First-principles data

Crystal  Space group  Method  Remark  E_f [eV per atom]
ordered Ga₁.₅Al₀.₅O₃  R3  optB86b-vdW  doubtful: it includes the strain energy of another functional's geometry  -2.35
GeSiCSn  Pmm2  PBE  -  0.43